DFT results

| compound | symmetry | system | theory | remark | E_form [eV] |
|---|---|---|---|---|---|
| orthorhombic Sc5SbBi4 | No. 71 | neutral native Bi interstitial (Bi_i), 30-atom cell, from the pure elements | r2SCAN | - | 3.95 |
| Ba3Ru2BiO9 | P-3m1 | neutral Ru vacancy, 30-atom cell, from the pure elements | PBEsol | - | 3.64 |
| cubic BaSrMg4 | No. 216 | neutral Mg vacancy defect (VMg), 24-atom cell, from the pure elements | PBEsol | - | 1.00 |
| tetragonal RuRhPt6 | No. 123 | neutral Ru-on-Rh antisite (RuRh), 32-atom cell, from the pure elements | PBEsol | - | 0.36 |
| tetragonal Sr2Cu4GaSn3 | No. 115 | neutral Xe at an interstitial site (Xe_i), 30-atom cell, from the pure elements | r2SCAN+SOC | doubtful: it includes the strain energy of another functional's geometry | 5.15 |
| orthorhombic Cs2ZrO3 | No. 63 | neutral H at an interstitial site (H_i), 36-atom cell, from the pure elements | MACE-MPA-0 (machine-learned potential) | - | 0.71 |
| tetragonal RuCuAl3 | No. 107 | neutral Al-on-Ru antisite (AlRu), 25-atom cell, from the pure elements | r2SCAN | - | 2.68 |
| orthorhombic ZnGaNO | No. 26 | neutral Ga-on-Zn antisite (GaZn), 32-atom cell, from the pure elements | PET-OMat-S (machine-learned potential) | - | 0.14 |